Simulation summary

With transition-state theory on optB88-vdW//r²SCAN+rVV10, we obtain for the reaction Cl* + SiH3Cl → H* + SiH2Cl2 on Si(100) (2×1) reconstructed surface with every dimer atom capped by one Cl (1.18 nm² surface unit cell, gas-phase pressure of 10 Pa) (remark: r2SCAN+rVV10 missed its lab check on sticking probabilities) an Arrhenius activation energy for reaction from the adsorbed state (250 °C) of 1.42 eV, a log10(k/s⁻¹) from the adsorbed state at 250 °C of -2.6, a log k_b (base 10, backward reaction, s⁻¹) at 250 °C of -3.4 and a log10 of the reaction probability per impingement at T = 250 °C of -15.8.